Q: What does SevenNet-l3i5 (machine-learned potential) give for Sr2RhGa (space group R3m)?
A: The formation energy per atom is -0.60 eV atom⁻¹.

Q: What does LDA give for YPt₄In (space group F-43m, no. 216)?
A: The formation energy per atom is -0.81 eV atom⁻¹.